Calculated properties

Crystal, Symmetry, Case, Functional, Remark, Result
RbRuHCl₆, "P1̄, #2", -, r2SCAN+rVV10, -, electron effective mass m* 8.90 m₀
YPd7Sb2, I4/mmm, -, r²SCAN, -, V_zz(Y) -0.25 ×10²¹ V/m²; EFG asymmetry parameter η at the Y site 0.00; V_zz(Sb) -4.34 ×10²¹ V/m²; EFG asymmetry parameter η at the Sb site 0.00; Sb quadrupolar coupling magnitude 57.0 MHz; position of the highest-frequency peak in the antimony NQR spectrum 17.1 MHz
Cu2MgSnTe4, P-42m, -, r2SCAN+rVV10, "metallic, and in good metals electrons carry most of the heat", bulk/shear modulus ratio 2.64; longitudinal wave velocity 3.69 km/s; transverse sound velocity 1.85 km/s; average speed of sound 2.08 km/s; characteristic Debye temperature Θ 200 K; lower limit of lattice thermal conductivity 0.43 W/(m K)
Cu₃AuF₈, "P1̄, #2", -, HSE, -, theoretical band gap E_g 2.93 eV
ilmenite NaBiO₃, "R3̄, #148", -, r²SCAN, -, V_zz(Na) 0.29 ×10²¹ V/m²; EFG asymmetry parameter η at the Na site 0.00; Na quadrupolar coupling magnitude 0.725 MHz; position of the highest-frequency peak in the sodium NQR spectrum 0.363 MHz; V_zz(Bi) 10.4 ×10²¹ V/m²; EFG asymmetry parameter η at the Bi site 0.00
Y₂ScCSb, "P4/mmm, #123", -, r²SCAN, -, number of electrons in occupied 4d states per Y atom 2.2; number of electrons in occupied 3d states per Sc atom 1.8; normalized first moment of the occupied Sc 3d projected density of states about E_F -2.22 eV; number of electrons in occupied 2p states per C atom 3.4; normalized first moment of the occupied C 2p projected density of states about E_F -2.83 eV; number of electrons in occupied 5s states per Sb atom 1.5
BaSrH₂Se, "Cmcm, #63", -, r²SCAN, -, V_zz(Se) 5.16 ×10²¹ V/m²; EFG asymmetry parameter η at the Se site 0.58
Ca₃Al₂(SeO₃)₆, "R3̄c, #167", -, r²SCAN, -, energy offset between the first and second valence bands 0.00 eV
PbLa₃O₆, "R3̄, #148", -, r²SCAN, -, energy above the convex hull 45 meV atom⁻¹; atomization energy per atom 6.19 eV/atom; mass density 6.63 g/cm^3; formation energy per atom including spin-orbit coupling -2.999 eV/atom
Li₄ScOsO₆, "C2, #5", -, r²SCAN, -, bulk elastic modulus 101 GPa
Gd3Ru, Pnma, 155Gd Mössbauer spectrum, r²SCAN, -, average Mössbauer isomer shift (IS) referenced to a source in a matrix of SmPd₃ 0.02 mm/s
YSc2AlS6, R3, -, r²SCAN, -, V_zz(Y) 1.17 ×10²¹ V/m²; EFG asymmetry parameter η at the Y site 0.00; V_zz(Al) 0.013 ×10²¹ V/m²; EFG asymmetry parameter η at the Al site 0.00; Al quadrupolar coupling magnitude 0.047 MHz; position of the highest-frequency peak in the aluminum NQR spectrum 0.014 MHz
RuPSe, "P2₁/c, #14", -, r²SCAN, -, bulk/shear modulus ratio 1.45; longitudinal wave velocity 6.65 km/s; transverse sound velocity 3.99 km/s; average speed of sound 4.41 km/s; characteristic Debye temperature Θ 517 K; lower limit of lattice thermal conductivity 1.3 W/(m K)
Ca₃Ga₂Ge₄, "C2/m, #12", -, r²SCAN, -, mean atoms-in-molecules (AIM) charge on Ca 1.38 e; mean atoms-in-molecules (AIM) charge on Ga 0.03 e; mean atoms-in-molecules (AIM) charge on Ge -1.05 e
LaCO, C2/m, -, r²SCAN, -, bulk/shear modulus ratio 3.43; longitudinal wave velocity 4.91 km/s; transverse sound velocity 2.25 km/s; average speed of sound 2.53 km/s; characteristic Debye temperature Θ 292 K; lower limit of lattice thermal conductivity 0.78 W/(m K)
Mo3S4, R-3, -, r²SCAN, -, elastic constant C11 109 GPa; elastic constant C12 46.3 GPa; elastic constant C13 55.4 GPa; elastic constant C33 104 GPa; elastic constant C44 35.7 GPa; elastic constant C14 13.0 GPa
CaMgCu, "P6̄2m, #189", -, r²SCAN, -, nearest-neighbour bond length d(Mg–Cu) 2.77 Å; nearest-neighbour bond length d(Ca–Cu) 3.08 Å
Sr₂ZnIrO₆, "I4/m, #87", -, r2SCAN shifted to the HSE06 gap, -, refractive index at 589 nm (E ⊥ c) 2.95; refractive index n_c at 589 nm 3.16
(NH4)2Si(NH3)S3·2NH3, P-1, -, r2SCAN+rVV10, -, electron effective mass m_e* at 21° to [110] 0.36 m₀; electron effective mass m_e* at 22° to [11̄1] 0.41 m₀; electron effective mass m_e* at 6° to [11̄1̄] 0.49 m₀
Rb₃Sn₂I₅Br₂, "I4/mmm, #139", -, r2SCAN+rVV10, -, normalized first moment of the occupied I 5p projected density of states about the VBM -2.97 eV; number of electrons in occupied 4p states per Br atom 5.6; normalized first moment of the occupied Br 4p projected density of states about the VBM -3.00 eV
defect chalcopyrite HgAl₂Se₄, -, -, HSE, -, theoretical band gap E_g 2.41 eV
RbSn₂VF₈, "P1̄, #2", -, r2SCAN+U+rVV10, -, electron effective mass m* 31.00 m₀
Y2HfAu6, C2/m, -, r²SCAN, -, reflectance (λ = 450 nm) 43 %; reflectance (λ = 550 nm) 51 %; reflectance (λ = 633 nm) 50 %; reflectance (λ = 650 nm) 50 %
La8Ag2Ga, C2/m, -, r²SCAN, -, ρλ along the worst axis 28.6 ×10⁻¹⁶ Ω m²